monoclinic B7Se2 [C2]
functional: r²SCAN+rVV10
total magnetic moment per atom: 0.0 μB per atom

monoclinic MnSnO4 [P2/c]
functional: PET-OMat
(∂P/∂T)_V at room temperature (MLIP): 3.41 MPa/K

FeNiPt2 [P4/mmm]
functional: r²SCAN+rVV10
total magnetic moment per atom: 1.3 μB per atom

K2AgRhF6 [Cc]
functional: HSE
theoretical min. direct gap: 4.51 eV

trigonal ordered ZrAs0.25P0.75 [P-3m1]
functional: r²SCAN
total magnetic moment per atom: 0.0 μB per atom

tetragonal CaNi2Si2 [I4/mmm]
functional: r²SCAN
compression modulus: 114 GPa

4H-BaGeO3 [P63/mmc]
functional: r²SCAN
total magnetic moment per atom: 0.0 μB per atom

monoclinic NaCrCl3 [Cc]
functional: PBE+U
E_form: -1.6 eV atom⁻¹

CaWO4 [I41/amd]
functional: r²SCAN
total magnetic moment per atom: 0.0 μB per atom

rhombohedral dititanium trisulfide [R-3c]
functional: r²SCAN
theoretical E_gap: 0.0 eV

CaIrSi [P4/nmm]
functional: r²SCAN+rVV10
E_form: -0.9 eV atom⁻¹

tetragonal UOCl4 [I4/m]
functional: r²SCAN+rVV10
D_calc: 4.17 g cm⁻³
energy above the convex hull of competing phases: 25 meV per atom
cohesion energy: 4.46 eV atom⁻¹

monoclinic TiMoF6 [P21/c]
functional: r²SCAN+U
current spin polarization along the optimal direction: 0.0 %
maximum altermagnetic spin splitting: 0.00 eV
average altermagnetic spin splitting: 0.000 eV
stabilization energy of the best altermagnetic state over the best non-altermagnetic state: -2.4 meV per magnetic atom

trigonal Be3B2O6 [P31m]
functional: r²SCAN
D_calc: 3.04 g cm⁻³
cohesion energy: 6.51 eV atom⁻¹

tetragonal Na2MnAs [P4/nmm]
functional: r²SCAN
E_form: -0.5 eV atom⁻¹

tetragonal CsMnF2 [P4/mmm]
functional: r²SCAN+U
total magnetic moment per atom: 0.0 μB per atom